Computed values

We ran MACE-MPA-0 (machine-learned potential) on a neutral fluorine-site vacancy (site 2 of 3) in PdF5 [C2/c] (36-atom cell, Pd-rich) (remark: doubtful: it includes the strain energy of another functional's geometry) and found that its E_f is -0.1 eV.
We ran MS-PBEl on a neutral S vacancy (site 7 of 7) in Mg4Zn4S7Se [Pm] (32-atom cell, from the pure elements) (remark: doubtful: it includes the strain energy of another functional's geometry) and found that its E_f is 4.0 eV.
When a neutral P vacancy in ZrCo4P2 [P42/mnm] (28-atom cell) is calculated with DFT-r2SCAN, the electronic DOS in a window of about ±0.4 eV centered on the Fermi energy is 0.815 states/eV per atom, the spin polarization near EF is -31.52 %, the net spin magnetization integrated over the cell is 17.78 μB and the largest atomic spin magnetic moment is 1.453 μB.
When substitutional cobalt on the copper site in Cu3AsS4 [P-43m] (1 in 12) is calculated with BEEF-vdW, the electronic DOS in a window of about ±0.4 eV centered on the Fermi energy is 0.416 states/eV per atom, the spin polarization near EF is -3.21 % and the largest atomic spin magnetic moment is 1.550 μB.
We ran DFT-PBEsol on neutral oxygen at an interstitial site in InAl2AsSb2 [P1] (48-atom cell, from the pure elements) (remark: doubtful) and found that its E_f is -2.0 eV.
We ran DFT-PBEsol on a thin film exposing the (001) face of ZrIr2Si (about 10 Å thick (on the ordered crystal's own axes)) and found that its electron work function is 4.6 eV.
When substitutional antimony on the tellurium site in ordered CdSe0.75Te0.25 [Amm2] (1 in 4) is calculated with AM05 (remark: doubtful: it includes the strain energy of another functional's geometry), the substitution energy E_sub is 1.6 eV.
When a freestanding sheet of Bi2In2Sb2Te9 is calculated with vdW-DF-cx, the CBM depth below vacuum is 4.7 eV.
When a neutral tin antisite on the silicon site (3-fold site) in ordered Ge0.5SiSn0.5C [P6_3mc] (36-atom cell) is calculated with DFT (LDA), the electronic DOS in a window of about ±0.4 eV centered on the Fermi energy is 0.133 states/eV per atom.
When SrLa2SnO6 [R3] is calculated with DFT-PBEsol, the lattice parameter along the a axis is 5.980 angstrom and the c is 15.06 angstrom.
When Ga2GeTe (110) [I-42d] (8.4 Å film) is calculated with WC (remark: doubtful: it includes the strain energy of another functional's geometry), the surface energy γ is 0.6 J/m².
When PdIn2 [Fddd] is calculated with vdW-DF-cx (remark: doubtful: it includes the strain energy of another functional's geometry), the formation enthalpy is -0.4 eV atom⁻¹.
We ran DFT-HSE06 on Ta5Mo4 (100) [I4/mmm] (19.3 Å film) and found that its electronic DOS in a window of about ±0.2 eV centered on the Fermi energy is 0.605 states/eV per atom.
We ran PET-OMat-S (machine-learned potential) on Ba3Pd2Zn4 (110) [C2/m] (8.3 Å film) and found that its surface energy γ is 0.5 J/m².
When the (010) surface of BaSrCrO4 [P21/m] (5.8 Å film) is calculated with DFT-PBEsol, the surface energy γ is 0.5 J/m².
When LuAuSi (11-20) [P-6m2] (6.4 Å film) is calculated with DFT-r2SCAN, the surface energy γ is 1.5 J/m².
When a neutral platinum antisite on the tellurium site in PtSTe [C2/m] (36-atom cell) is calculated with r2SCAN+rVV10, the average outward displacement of the defect's nearest neighbors is -0.086 angstrom and the largest displacement magnitude among host-lattice atoms is 0.203 angstrom.
When neutral carbon at an interstitial site in Mg6Ir [Cmcm] (42-atom cell, Ir-rich) is calculated with DFT (LDA) (remark: doubtful: it includes the strain energy of another functional's geometry), the E_f is 1.3 eV.
When Ta4Cr3 [P6/mmm] is calculated with DFT-HSE06, the calculated energy band gap is 0.0 eV.
When IrCoNi2Al4 [I4mm] is calculated with vdW-DF-cx, the electronic DOS in a window of about ±0.2 eV centered on the Fermi energy is 0.539 states/eV per atom.
When the (10-10) surface of Co3Zn [R-3m] (4.3 Å film) is calculated with DFT-HSE06, the electron work function is 4.4 eV.
We ran GAM on a neutral magnesium antisite on the calcium site in Ca2MgZn4Ge3 [P-4m2] (30-atom cell) and found that its electronic DOS in a window of about ±0.4 eV centered on the Fermi energy is 0.258 states/eV per atom.
We ran DFT-HSE06 on ordered Ga0.2Al0.8P0.2As0.8 (100) [Imm2] (8.0 Å film) and found that its calculated energy band gap is 1.9 eV.
We ran vdW-DF2 on Pt4PdAu (101) [P4/mmm] (10.8 Å film) and found that its electronic DOS in a window of about ±0.2 eV centered on the Fermi energy is 1.452 states/eV per atom.